Simulation summary

cubic In3AlP4 (P-43m), substitutional oxygen on the phosphorus site / the study of a defect in HSE06 (with r2SCAN's lattice and size correction) / defect acceptor ionization energy EA − EV calculated with HSE06: 1.24 eV / deepest defect level from the nearest band edge (HSE06): 0.76 eV / ionisation energy of the O donor (E_CBM − ED) from HSE06: 0.76 eV
rhombohedral NiAl6TiO12 (R3c) / r2SCAN / bulk modulus K: 242 GPa
wurtzite CdO (P63mc) / HSE06 / computed Eg (direct): 1.11 eV; vs measured: CdO (Fm-3m): smallest direct gap = 2.28 eV
α-PbO2-type GeO2 (Pbcn) / r2SCAN / density ρ: 6.31 g/cm³ / formation energy ΔEcp relative to the most competing phases: 36 meV atom⁻¹ / cohesive energy per atom: 4.93 eV atom⁻¹; vs measured: GeO2 (phase not stated): cohesive energy = 5.01 eV per atom (heats of formation); GeO2 (α, tetragonal, P42/mnm): density = 6.239 g/cm³ (293 K)